First-principles data

| crystal | symmetry | theory | result |
|---|---|---|---|
| SrCu2Al2 | I4/mmm | r2SCAN meta-GGA | interband ε2 (3 eV) 7.5; interband ε2 (5 eV) 4.5 |
| monoclinic Sr3Au4Al2 | C2/m, no. 12 | r2SCAN meta-GGA | interband ε2 (3 eV) 6.2; interband ε2 (5 eV) 5.2 |
| tetragonal V2H | I41/amd, no. 141 | r2SCAN meta-GGA | interband ε2 (0.5 eV) 46; interband ε2 (0.75 eV) 27; interband ε2 (1 eV) 26; interband ε2 (1.25 eV) 28; interband ε2 (1.5 eV) 28; interband ε2 (2 eV) 24 |
| orthorhombic ScGa | Cmmm, no. 65 | r2SCAN meta-GGA | interband ε2 (3 eV) 15; interband ε2 (5 eV) 11 |
| Ca3Ni7Al2 | R-3m | r2SCAN meta-GGA | interband ε2 (0.5 eV) 100; interband ε2 (0.75 eV) 64; interband ε2 (1 eV) 48; interband ε2 (1.25 eV) 30; interband ε2 (1.5 eV) 22; interband ε2 (2 eV) 14 |
| orthorhombic VRh3Zn2 | Cmmm, no. 65 | r2SCAN meta-GGA | interband ε2 (3 eV) 25; interband ε2 (5 eV) 6.9 |
| orthorhombic Ca3Au2Ge3 | Cmcm, no. 63 | r2SCAN meta-GGA | interband ε2 (3 eV) 14; interband ε2 (5 eV) 5.9 |
| tetragonal CuMg6CoO8 | P4/mmm, no. 123 | r²SCAN+U | interband ε2 (0.5 eV) 2.3; interband ε2 (0.75 eV) 1.5; interband ε2 (1 eV) 0.74; interband ε2 (1.25 eV) 0.53; interband ε2 (1.5 eV) 1.0; interband ε2 (2 eV) 1.2 |